Sb atom inserted into amorphous W2C, relaxed from the largest voids, mean over sites; r²SCAN (remark: this method missed its lab check; a learned potential made the glass; other atoms move most in some hops; single hops understate the barrier to diffusion); min E_m (single hop) 2.40 eV
InGaZnO4 in P2/m, Li–F defect pair (Li_Zn–F_i), with its cations ordered, net spin 1 μB at charge -1 and 0 μB at charge -2; HSE (remark: the pair isn't bound at some charges; such barriers missed their lab check, and real ones can be far lower); classical barrier to electron trapping by the defect in charge state -1, from configuration-coordinate curves 0.00 eV; ΔE_b for e⁻ capture (Marcus), initial charge state -1 0.01 eV; activation barrier for capture of a hole at charge -2, Marcus model 0.01 eV
α-PbO2-structured TiO2 with 2 Mg_Ti and 4 Sb_Ti substitutions in 12 formula units, lowest arrangement found, stress-free, space group P1; r²SCAN+rVV10 (remark: not checked against measurements; the α-PbO2-type cell's phonons weren't tested); shortest unit-cell edge 4.580 Å; intermediate unit-cell length 4.987 Å; maximum lattice parameter 5.583 Å; volume per f.u. 31.88 Å3; maximum displacement d_max from ideal sites 0.15 Å
Si dangling bond (backed by two N and one O) with an added SH near the Si4O5N2/Si(001) interface, 4.1 Å into the amorphous Si4O5N2 from interface 1; HISS (remark: one site in one model; the site was built around H, so may be tight; a lower structure may be missing; not checked against measurements); SH-radical binding energy (bound if >0), q = 0 before and after binding 1.18 eV; binding energy (positive if bound) relative to a free SH radical, Fermi level at the VBM of Si 1.13 eV; energy to remove the bound SH as a free radical, with E_F at mid-gap of Si 1.18 eV; E_bind (gas-phase SH radical reference, >0 = bound), E_F = E_CBM of Si 1.18 eV
amorphous In-Zn oxide (In:Zn = 5:1), O atom (bonded to 3 In at 2.07 to 2.08 Å), defect-free, quenched sample 6; r²SCAN (remark: such values missed their lab check; a learned potential made the glass); ¹⁷O QCC (C_Q) 5.61 MHz; electric field gradient asymmetry parameter 0.27
ferroelectric orthorhombic HfO2, C–N defect pair (C_O–N_O), charge +1, at a 4-fold site of O, C1 symmetry; HSE06 at r²SCAN's lattice; length of the defect's C-N bond 1.318 Å
monoclinic ZrO2 in P21/c, Sc on Zr's site next to interstitial H, charge -1, spin 1/2, about C1 symmetry, nucleus: O with 4 Zr at 2.16 to 2.28 Å, 3.98 Å from the atom with the most spin; r²SCAN on HSE06 geometries (remark: this charge is never the stable one; the sign means little, as η is near 1); C_Q(¹⁷O) -0.49 MHz
a Si dangling bond (backed by three Si) near the interface of HfSiO4 on Si(001), 0.5 Å into the Si from interface 2, the lower (001) face of Si against HfSiO4, total charge 0, reaction: Si-F + H2O → Si-OH + HF; r²SCAN + harmonic transition-state theory (remark: one path at one site in one model; an end point may not be fully relaxed; only H's modes are counted, with one too many at the saddle; no tunnelling; not checked against measurements); H/D KIE for the forward step at 125 °C 1.3; H/D KIE for the forward step at 400 °C 1.1; factor by which the reverse reaction is faster with hydrogen than with deuterium at 125 °C 0.9; factor by which the reverse reaction is faster with hydrogen than with deuterium at 400 °C 1.0
surface obtained by adding 12.6 F atoms per nm² to bare Al(100), recoil ejection of F from the surface, kick along the outward normal to the F atom, which has 2 F-Al bonds to the surface and is outermost, 1.27 nm² cell at 0 K; r²SCAN (remark: this method missed its lab check on differences between elements' cohesive energies); unrelaxed binding energy of F (cost of removal as a neutral atom, all atoms fixed) 7.95 eV
Ga_Si defect near the interface of Si3N4 with the polar faces of GaN, 4.0 Å into the amorphous Si3N4 from interface 1, the Ga face, (0001), of GaN against Si3N4, at a site bonded to 4 N; r²SCAN (remark: one site in one model; one charge is only metastable; the glass itself may hold the carrier; its rebonding leaves an atom further out short of a bond; involves a charge at which the stack's own anions bond to each other; the same calculation in HSE06 missed its lab check); ε(+1/-1) − E_VBM, GaN 0.39 eV
corundum (Al2O3), Hf–vacancy defect pair (Hf_Al–V_O), charge -2, spin 1/2, about C1 symmetry, nucleus: Al with 3 O at 1.78 to 1.88 Å, 2.57 Å from the atom with the most spin; DD-PBE0 on HSE06 geometries; quadrupole coupling constant C_Q(²⁷Al) -15.3 MHz; spin-up minus spin-down electron count in the atom's Voronoi cell 0.052 electrons
β-Si3N4(0001) with NH2 and NH coverages of 6.0 and 6.0 nm⁻², band of the Si-N stretch of NH2 bonded to Si (mixed with the motion of the slab's own bonds; 6 modes per cell) at the reacting site before the step N-MoF5* + NH3 → N-MoF4(NH2)* + HF (earlier: MoF6 binds at N-H and loses F as HF; one surface proton had also moved), 1.5 nm² cell; r²SCAN+rVV10 (remark: less sure, as it couples to atoms that were held); relative weight of the specified vibration in the band 73 %
4H-SiC in P6_3mc, P–O defect pair (P_C–O_i), 4H polytype, charge 0, spin 1/2, on the quasi-cubic site of C, about C1 symmetry; HSE (remark: this charge is never the stable one; probably depends on the cell's size; sensitive to the k-mesh); total net spin on carbon atoms 0.28 electrons; total net spin on oxygen atoms 0.02 electrons; total net spin on phosphorus atoms 0.05 electrons; total net spin on silicon atoms 0.65 electrons
cuprite (Cu2O), Na–H defect pair (Na_Cu–H_i), charge +1, C1 symmetry, local vibrational mode: the 2nd highest of 6, a bend or wag of H across its bond to O; r²SCAN (remark: the structure may be metastable in r2SCAN); vibrational frequency in the harmonic approximation 846 cm⁻¹
formation of NH2* and H* from NH3* on the Ir(111) slab with Cp preadsorbed at a surface density of 1.9 nm⁻², 1.61 nm² cell; optB88-vdW//rev-vdW-DF2 (remark: not checked against measurements; the layer rearranges into a lower form than its reference; the layer has a lower arrangement that the search missed); ΔE_rxn (species adsorbed separately) 0.26 eV
Cl-Ge(100)(2×1) with one Ge-Cl bond on each dimer atom, one impact of a neutral 25 eV Ar atom, incident along the normal, on a line that passes 0.71 Å from Ge 2.6 Å below the top and 1.29 Å from Ge 4.0 Å below the top, slab at 0 K; PBEsol on r²SCAN geometries (remark: not checked against measurements; one trajectory, not a mean); reaction energy for initial slab + free projectile → relaxed slab + outgoing species at rest 1.88 eV